formula; system; theory; remark; result
cleavage of the Hf–O bond by aqueous OH⁻ in the Hf(OH)F2-OHf(OH)3 cluster model of HfO2; hydrolysis reaction, 3 additional explicit waters, etchant concentration 1 mol/L; r2SCAN-D4/SMD//B3LYP-D4; "this method missed its lab check; includes the metal's uptake of water; the metal may hold too few waters; forms with a further bridge, which can be much lower, were left out"; "Gibbs energy of the reactant complex relative to the separated reactants (25 °C) -163.3 kJ/mol; Gibbs energy of the transition state relative to the separated reactants (Hf-O breaks, 25 °C) -103.4 kJ/mol; Gibbs energy of the product complex relative to the separated reactants (25 °C) -117.8 kJ/mol"
cleavage of the Ti–O bond by HF in water for the Ti(OH)3-OTi(OH)3 cluster model of TiO2; no additional explicit H2O molecules, 1 mol/L etchant, path in which the incoming group first binds to the metal; r2SCAN-D4/SMD//B3LYP-D4; "this method missed its lab check; includes the metal's uptake of water; the metal may hold too few waters; forms with a further bridge, which can be much lower, were left out"; "Gibbs energy of the reactant complex relative to the separated reactants (25 °C) -14.1 kJ/mol; Gibbs energy of the first transition state relative to the separated reactants (Ti-F forms and H transfer, 25 °C) -10.7 kJ/mol; Gibbs energy of the first intermediate relative to the separated reactants (with the bond whole and a new group other than water on the metal, 25 °C) -51.5 kJ/mol; Gibbs energy of the second transition state relative to the separated reactants (2 H transfers, 25 °C) 12.4 kJ/mol; Gibbs energy of the second intermediate relative to the separated reactants (with the bond whole and a new group other than water on the metal, 25 °C) -18.0 kJ/mol; Gibbs energy of the third transition state relative to the separated reactants (Ti-O breaks, 25 °C) -8.5 kJ/mol"
reaction in which Br2 in water oxidizes the silicon–germanium bond of the SiGe model cluster SiH2(GeH3)-GeH3; extra explicit H2O: 3, etchant: 1 mol/L, mechanism: one-step oxidation; PBE0-D3(BJ)/SMD//B3LYP-D4; this method missed its lab check; "Gibbs energy of the reactant complex relative to the separated reactants (25 °C) 27.5 kJ/mol; Gibbs energy of the transition state relative to the separated reactants (Si-O forms, Ge-Br forms, Si-Ge breaks, Br-Br breaks and H transfer, 25 °C) 72.7 kJ/mol; Gibbs energy of the product complex relative to the separated reactants (25 °C) -233.0 kJ/mol"
aqueous oxidation of the Si-Sb bond of SiH2(OH)-SbH2 (a cluster model of antimony-doped silicon) by ClO⁻; extra explicit H2O: 3, etchant: 1 mol/L, mechanism: one-step oxidation; DLPNO-CCSD(T)/CBS//B3LYP-D4 plus ωB97M-V/SMD solvation; this method missed its lab check; "Gibbs energy of the reactant complex relative to the separated reactants (25 °C) 22.2 kJ/mol; Gibbs energy of the transition state relative to the separated reactants (Si-O forms, Sb-O forms, Si-Sb breaks and O-Cl breaks, 25 °C) 38.2 kJ/mol; Gibbs energy of the product complex relative to the separated reactants (25 °C) -383.7 kJ/mol"